Calculated properties

Q: What does HSE12s give for the (10-10) surface plane of HfTaGaC [P-3m1, trigonal] (slab thickness = 13.7 Å)?
A: The electronic DOS in a window of about ±0.2 eV centered on the Fermi energy is 0.341 states/eV per atom.

Task: estimate the DFT-HSE06 result for the (11-20) surface plane of Ru3Ni [P-6m2, hexagonal] (slab thickness = 6.7 Å).
Answer: electronic DOS in a window of about ±0.2 eV centered on the Fermi energy 0.760 states/eV per atom

Task: estimate the r2SCAN+SOC result for Ba2CaAu [R3m, rhombohedral].
Answer: electronic DOS in a window of about ±0.2 eV centered on the Fermi energy 1.154 states/eV per atom and ⟨vF⟩ 2.178 10⁵ m/s

Task: estimate the DFT-PBEsol result for CoTiRhSe4 [Cm, monoclinic].
Answer: electronic DOS in a window of about ±0.2 eV centered on the Fermi energy 0.638 states/eV per atom, spin polarisation near the Fermi level -2.89 % and largest local spin magnetic moment μ_spin 0.424 Bohr magnetons

Q: What does DFT (LDA) give for NiCu4 [I4/m]?
A: The electronic DOS in a window of about ±0.2 eV centered on the Fermi energy is 0.419 states/eV per atom.

Q: What does DFT-r2SCAN give for the (110) surface plane of W5Mo [C2/m, monoclinic] (slab thickness = 9.0 Å)?
A: The electronic DOS in a window of about ±0.2 eV centered on the Fermi energy is 0.675 states/eV per atom.

Q: What does DFT-HSE06 give for the (10-10) surface of Sr2Au3Al6 [P-62m] (20.6 Å film)?
A: The electronic DOS in a window of about ±0.2 eV centered on the Fermi energy is 0.359 states/eV per atom.

Task: estimate the DFT-PBEsol result for the (001) surface plane of Y2NiSi2 [C2/m, monoclinic] (slab thickness = 8.8 Å).
Answer: electronic DOS in a window of about ±0.2 eV centered on the Fermi energy 0.541 states/eV per atom

Task: estimate the DFT (LDA) result for a (001) film of InVO4 (about 7 Å thick, with S for the outermost O).
Answer: electronic DOS in a window of about ±0.2 eV centered on the Fermi energy 0.404 states/eV per atom, spin polarisation near the Fermi level 36.48 % and largest local spin magnetic moment μ_spin 0.918 Bohr magnetons

Q: What does WC give for Sr4CaZn [P4/mmm, tetragonal]?
A: The electronic DOS in a window of about ±0.2 eV centered on the Fermi energy is 1.139 states/eV per atom.

Q: What does DFT-HSE06 give for the (110) surface plane of ScZr4N5 [I4/m, tetragonal] (slab thickness = 10.1 Å)?
A: The electronic DOS in a window of about ±0.2 eV centered on the Fermi energy is 0.280 states/eV per atom.

Task: estimate the DFT-r2SCAN result for the (010) surface plane of HfW2TiO8 [Imm2, orthorhombic] (slab thickness = 10.2 Å).
Answer: electronic DOS in a window of about ±0.2 eV centered on the Fermi energy 0.283 states/eV per atom

Q: What does DFT-r2SCAN give for Nb3MoRu [Cmcm, orthorhombic]?
A: The electronic DOS in a window of about ±0.2 eV centered on the Fermi energy is 0.409 states/eV per atom.

Q: What does r2SCAN+rVV10 give for the (11-20) surface plane of NiAgCu2Al6 [P3m1, trigonal] (slab thickness = 6.2 Å) (remark: doubtful)?
A: The electronic DOS in a window of about ±0.2 eV centered on the Fermi energy is 0.351 states/eV per atom.

Q: What does DFT-r2SCAN give for the (11-20) surface plane of Sc4Cu2ZnAl [R-3m, rhombohedral] (slab thickness = 9.3 Å)?
A: The electronic DOS in a window of about ±0.2 eV centered on the Fermi energy is 0.878 states/eV per atom.

Task: estimate the DFT-r2SCAN result for a (001) film of Zr4NbC4 (about 9 Å thick (on the ordered crystal's own axes)).
Answer: electronic DOS in a window of about ±0.2 eV centered on the Fermi energy 0.428 states/eV per atom

Q: What does PBEsol+SOC give for the (110) surface of Pt4NiAg [P4/mmm] (5.8 Å film) (remark: doubtful)?
A: The electronic DOS in a window of about ±0.2 eV centered on the Fermi energy is 1.461 states/eV per atom, the largest local spin magnetic moment μ_spin is 0.454 Bohr magnetons and the largest magnitude of the atomic orbital moment μL is 0.063 Bohr magnetons.

Q: What does rev-vdW-DF2 give for the (100) surface plane of BaIrNiAs2 [I-4m2, tetragonal] (slab thickness = 10.0 Å)?
A: The electronic DOS in a window of about ±0.2 eV centered on the Fermi energy is 0.678 states/eV per atom.

Task: estimate the HISS result for the (100) surface plane of CaNiSb2 [P4/nmm, tetragonal] (slab thickness = 8.6 Å) (remark: doubtful).
Answer: electronic DOS in a window of about ±0.2 eV centered on the Fermi energy 0.210 states/eV per atom

Task: estimate the DFT-HSE06 result for the (110) surface plane of CrB-type YGe (slab thickness = 15.8 Å).
Answer: electronic DOS in a window of about ±0.2 eV centered on the Fermi energy 0.504 states/eV per atom

Task: estimate the rMS-RPBEl result for the (010) surface plane of PtAg [Pmmn, orthorhombic] (slab thickness = 7.1 Å).
Answer: electronic DOS in a window of about ±0.2 eV centered on the Fermi energy 0.620 states/eV per atom

Task: estimate the DFT-r2SCAN result for the (10-10) surface of Zr6RuIn [R-3] (4.7 Å film).
Answer: electronic DOS in a window of about ±0.2 eV centered on the Fermi energy 1.104 states/eV per atom

Task: estimate the DFT-r2SCAN result for Y2Cr2C3 [C2/m, monoclinic].
Answer: electronic DOS in a window of about ±0.2 eV centered on the Fermi energy 0.626 states/eV per atom

Q: What does r2SCAN+SOC give for the (100) surface plane of Pt5Cu [C2/m, monoclinic] (slab thickness = 11.6 Å)?
A: The electronic DOS in a window of about ±0.2 eV centered on the Fermi energy is 1.133 states/eV per atom.

Q: What does DFT-HSE06 give for the (001) surface plane of TaVSi [Pnma, orthorhombic] (slab thickness = 11.8 Å)?
A: The electronic DOS in a window of about ±0.2 eV centered on the Fermi energy is 0.439 states/eV per atom.

Q: What does r2SCAN+SOC give for the (11-20) surface plane of Ba2PdGe [R3m, rhombohedral] (slab thickness = 9.0 Å)?
A: The electronic DOS in a window of about ±0.2 eV centered on the Fermi energy is 0.783 states/eV per atom.

Q: What does DFT-PBEsol give for the (11-20) surface plane of PtCu2 [P-3m1, trigonal] (slab thickness = 6.7 Å)?
A: The electronic DOS in a window of about ±0.2 eV centered on the Fermi energy is 0.552 states/eV per atom.

Q: What does DFT-r2SCAN give for the (100) surface plane of LaIrRhAs2 [P4/nmm, tetragonal] (slab thickness = 4.3 Å)?
A: The electronic DOS in a window of about ±0.2 eV centered on the Fermi energy is 0.427 states/eV per atom.

Task: estimate the DFT-HSE06 result for the (100) surface of MgCe2Cu2 [P4/mbm] (3.9 Å film).
Answer: electronic DOS in a window of about ±0.2 eV centered on the Fermi energy 0.690 states/eV per atom, spin polarisation near the Fermi level 8.78 % and largest local spin magnetic moment μ_spin 0.989 Bohr magnetons

Task: estimate the DFT (LDA) result for YHfP2 [R-3m, rhombohedral].
Answer: electronic DOS in a window of about ±0.2 eV centered on the Fermi energy 0.365 states/eV per atom and ⟨vF⟩ 6.631 10⁵ m/s

Task: estimate the DFT-HSE06 result for the (11-20) surface of hcp Au [P63/mmc] (5.7 Å film) (remark: doubtful).
Answer: electronic DOS in a window of about ±0.2 eV centered on the Fermi energy 0.380 states/eV per atom

Task: estimate the DFT-PBEsol result for the (001) surface plane of MgRuO4 [P2/c, monoclinic] (slab thickness = 12.6 Å).
Answer: electronic DOS in a window of about ±0.2 eV centered on the Fermi energy 0.660 states/eV per atom